| Formula | Space group | System | Theory | Calculated largest gap near EF [eV] | Calculated electronic gap between occupied and empty levels [eV] |
|---|---|---|---|---|---|
| tetragonal YInAl2N4 | I-4 | point defect O(i)^{×}, 40-atom supercell | HSE06 | 2.968 | 2.968 |